First-principles data

Se2 Ta1 Te2 W1 [P3m1, #156], neutral vacancy on the Ta sublattice (next to 3 Se and 3 Te), 36-atom simulation cell, with respect to the elemental phases; SevenNet-l3i5 (machine-learned potential) (remark: doubtful: it includes the strain energy of another functional's geometry); defect formation energy: 2.02 eV
(010) Au1 Ca1 Sr2 surface [Pnma, #62], film 5.2 angstroms in thickness; r²SCAN+SOC; density of states within about 0.2 eV of the Fermi level: 0.941 states/eV per atom
(11-20) La2 Pt1 Se1 surface [R-3m, #166], film 12.4 angstroms in thickness; HSE06 (remark: doubtful: it includes the strain energy of another functional's geometry); surface energy: 0.88 J/m2
TaMoS2Se2 [P2/m], sheet, 1 layer; rev-vdW-DF2; density of states within about 0.2 eV of the Fermi level: 0.581 states/eV per atom